Computed values

compound & space group & system & functional & remark & result \\
\hline
Co3 Cr1 S4 & P$\bar{4}$3m & - & DFT (r2SCAN) & - & length of lattice vector a 5.082 Å; theoretical density 4.517 g/cm3; average nearest-neighbor distance ⟨d$_{NN}$⟩ 2.164 Å; mean bond length at the Co site for 4-fold coordination 2.185 Å \\
As1 Ca1 Pt1(11$\bar{2}$0) slab & P$\bar{6}$m2 & 4.2 Å film & r²SCAN+SOC & doubtful: it includes the strain energy of another functional's geometry & surface formation energy 0.90 J/m^2 \\
Pt1 S1 Se1 & Cm & - & BEEF-vdW & - & ΔH$_{f}$ -0.35 eV atom⁻¹ \\
A15 triniobium aluminide & Pm$\bar{3}$n & - & DFT-PBEsol & - & D(E) averaged from about 0.4 eV below to about 0.4 eV above E$_{F}$ 1.266 states/eV per atom \\
In1 Se4 Y5 & I4/m & neutral indium-on-yttrium antisite (next to 2 In and 4 Se), 30-atom cell, from the pure elements & DFT (LDA) & doubtful: it includes the strain energy of another functional's geometry & E$_{form}$ 2.42 eV \\
As1 Ca1 Mg1 Sb1 Sr1(100) slab & Cmc2$_{1}$ & 9.0 Å film & DFT (LDA) & - & theoretical bandgap energy 0.58 eV \\
Cl6 Co1 Tc1 & P$\bar{3}$1m & neutral technetium-on-chlorine antisite, 24-atom cell & MGGAC & doubtful & net magnetic moment of the simulation cell (spin only) 8.005 μB \\
YRuSi & Pnma & (010) surface, 8.6 Å film & r²SCAN+rVV10 & - & D(E) averaged from about 0.2 eV below to about 0.2 eV above E$_{F}$ 0.669 states/eV per atom \\